Calculations on MoO2Cl2 adsorbed on a full inhibitor layer of 1,2-ethanedithiol (bound by ethanedithiol + OH* → C2H5S2* + H2O; 2.7 per nm²), less one molecule per cell, on amorphous Al2O3 with 7.2×10¹⁴ OH/cm² (A = 1.11 nm² per cell) with r²SCAN+rVV10 (remark: one patch of a glass that a learned potential made; the slab has a lower form) yield a shortest distance from the molecule's O to the surface's H of 1.70 Å, a minimum interatomic distance between Mo of the adsorbed molecule and S of the inhibitor layer of 2.57 Å, a precursor Mo height relative to the top of the undisturbed layer (highest heavy atom) of 0.0 Å and a Bader net charge of the adsorbate of -0.31 e.

Calculations on RuO4 adsorbed on a full inhibitor layer of (dimethylamino)trimethylsilane (bound by SiMe3(NMe2) + H* → SiC3H9* + C2H7N; 2.8 per nm²) on amorphous SiO2 with 4.1 OH per nm² (1.45 nm² cell) with r²SCAN+rVV10 (remark: one patch of a glass that a learned potential made; the slab has a lower form) yield a shortest distance from the molecule's O to the surface's H of 2.06 Å, a precursor Ru height relative to the top of the undisturbed layer (highest heavy atom) of -1.6 Å and a Bader net charge of the adsorbate of -0.07 e.